{"formula": "magnesium silver tin selenide (MgAg2SnSe4)", "sg": "I-4, no. 82", "xc": "PBEsol", "calculated direct band gap [eV]": 0.190}
{"formula": "MgScInSi", "sg": "Pmmm", "xc": "HSE06", "calculated bandgap [eV]": 0.00}